{"formula": "FeYCsCl6", "sg": "C2", "xc": "r2SCAN+U+rVV10", "hole mass (along a) [m_e]": 14}